First-principles data

Calculations on the surface step CH$_{3}$CH$_{2}$OH* + F* → CH$_{3}$CH$_{2}$O* + HF* on the (0001) face of ruthenium with r2SCAN+rVV10//rev-vdW-DF2 (remark: the same calculation in rev-vdW-DF2 missed its lab check; a lower minimum lies just before the saddle) yield an activation barrier from the separately adsorbed reactants of 0.19 eV.
Calculations on a surface Mg atom (bonded to 5 O; level with the surface's top heavy atom; one of 16 alike) of clean MgO(100) with HSE06 ΔSCF on r2SCAN+rVV10 geometries (remark: its calibration, in a metal, may not carry over) yield a core-level Mg 2p3/2 binding energy (from the vacuum level, calibrated to one measured line) of 53.91 eV.
Calculations on the gas-phase EI fragmentation GeF$_{2}$Br$_{2}$ + e⁻ → [GeFBr$_{2}$]⁺ + F + 2e⁻ with PBE0-D3(BJ)//ωB97X-D3(BJ) (remark: not checked against measurements) yield a thermochemical threshold energy at 0 K of 13.46 eV.
Calculations on the gas-phase dissociative electron attachment e⁻ + nPr → C2H4 + CH3⁻ (parent molecule: propyl radical) with PBE0-D3(BJ)//ωB97X-D3(BJ) (remark: not checked against measurements) yield a thermochemical threshold energy at 0 K of 1.25 eV.
With ωB97M-V/SMD//B3LYP-D4 with 12 explicit outer waters, we obtain for the aqueous equilibrium [Au(NH3)3(H2O)]³⁺ + NH3 ⇌ [Au(NH3)4]³⁺ + H2O (remark: this method missed its lab check; the method's mean absolute error on like measurements is 1.8 log units) a log10 of the binding constant at 25 °C of 9.7 and a standard Gibbs energy of reaction at 25 °C of -55.6 kJ/mol.
With GGA-PBEsol, we obtain for a freestanding 0.45-nm-diameter nanowire oriented along the [0001] direction of Co (P6$_{3}$/mmc) (6 atoms/cell, 300 K, I ∥ wire axis) (remark: not checked against measurements) a ballistic conductance (Fermi level shifted by -0.2 eV) of 3.07 G₀, a ballistic conductance (Fermi level shifted by -0.1 eV) of 3.51 G₀, a ballistic conductance (Fermi level shifted by +0.1 eV) of 4.71 G₀ and a ballistic conductance (Fermi level shifted by +0.2 eV) of 4.27 G₀.
With ωB97X-D3(BJ), we obtain for gaseous CoF2⁺ (quintet, cation of: cobalt difluoride) a harmonic wavenumber (mode 1 of 4 in ascending order) of 64 cm-1, a harmonic wavenumber (mode 2 of 4 in ascending order) of 66 cm-1, a harmonic wavenumber (mode 3 of 4 in ascending order) of 739 cm-1 and a harmonic wavenumber (mode 4 of 4 in ascending order) of 913 cm-1.
With GGA-PBEsol, we obtain for the band of the O-H stretch of hydrogen-bonded OH bonded to Si (the lower in wavenumber of 2 such; one mode per cell) at the reacting site after the step O-H* + O-Hf(C5H5)(NMe2)2* → (O)2Hf(C5H5)(NMe2)* + HNMe2 (earlier: HfCp(NMe2)3 binds at O-H and loses NMe2 as HNMe2) on amorphous SiO$_{2}$ slab bearing 4.1 OH per square nanometer of surface (cell area 1.5 nm²) (remark: not checked against measurements; one small patch, and a learned potential made the glass; the product may have lower forms; rough, from few k-points) an infrared intensity (per cell, summed over both in-plane directions) of 1400 km/mol.
Calculations on the gas-phase EI fragmentation pathway SeH(CF$_{3}$) + e⁻ → [SeH]⁺ + CF$_{3}$ + 2e⁻ with B2GP-PLYP-D3(BJ)//ωB97X-D3(BJ) (remark: not checked against measurements) yield a thermochemical threshold energy at 0 K of 12.34 eV.
Calculations on the reaction SiMe3(NMe2) → C5H14NSi* + H* (by C-H scission, on the surface's metal atoms; SiMe3(NMe2) = (dimethylamino)trimethylsilane) on Cu(100), with half a layer of Cl in fourfold hollows (c(2×2)) (1.01 nm² supercell) with r2SCAN+rVV10 yield a Bader charge of the reacting C atom at the transition state of 0.60 e and a Bader charge of the reacting H atom at the transition state of -0.24 e.
With RPBE + Boltzmann transport with electron-phonon scattering, we obtain for C11b Si$_{2}$W (remark: the same calculation in r2SCAN missed its lab check on Hall coefficients for a constant mean free path) an ordinary weak-field Hall coefficient at 295 K (negative if electron-like) (field along a) of -3.93 ×10⁻¹⁰ m³/C, an ordinary weak-field Hall coefficient at 295 K (negative if electron-like) (field along c) of 38.9 ×10⁻¹⁰ m³/C, an ordinary weak-field Hall coefficient at 295 K (negative if electron-like) (averaged over directions) of 10.3 ×10⁻¹⁰ m³/C and a phonon-limited Hall mobility at 295 K (from the means over directions) of 84 cm²/(V s).
With PBEsol on HSE06 geometries, we obtain for Si on C's site in 4H-SiC (P63mc) (4H polytype, charge +1, spin 1/2, on the quasi-cubic site of C, about C1 symmetry, nucleus: Si with 3 C at 1.87 to 1.88 Å and 1 Si at 2.16 Å, 2.16 Å from the atom with the most spin) a net spin on the atom (in its Voronoi cell) of 0.003 electrons.
Calculations on C$_{2}$H$_{2}$ on clean W(110) (associative (non-dissociative) adsorption at 0.88 nm⁻²) with r2SCAN+rVV10 yield a work function change on adsorption of -0.36 eV.
With r2SCAN meta-GGA, we obtain for an O interstitial next to the H interstitial in corundum (Al$_{2}$O$_{3}$) (q = -1) a Bader charge of Al (one atom 3.2 Å from the defect's centre) of 2.51 e, a Bader charge of Al (one atom 3.4 Å from the defect's centre) of 2.50 e, a Bader charge of O (one atom 3.4 Å from the defect's centre) of -1.66 e, a Bader charge of O (one atom 5.1 Å from the defect's centre) of -1.66 e, a Bader charge of Al (one atom 5.2 Å from the defect's centre) of 2.50 e and a Bader charge of O (one atom 5.2 Å from the defect's centre) of -1.67 e.
Calculations on the jump of one matrix silicon atom into an adjacent vacant silicon site in HfSi (Pnma) (3.77 Å hop along (0, 1, 0) in fractional coordinates) with GGA-PBEsol (remark: not checked against measurements) yield an energy barrier of 4.96 eV.
Calculations on an Mo atom dissolved interstitially in amorphous SiO$_{2}$ (net charge +1, mean of the cells) with DD-PBE0 on r2SCAN geometries (remark: the same calculation in r2SCAN missed its lab check; a learned potential made the glass) yield a barrier to migrate 10 Å from its lowest site of 0.98 eV.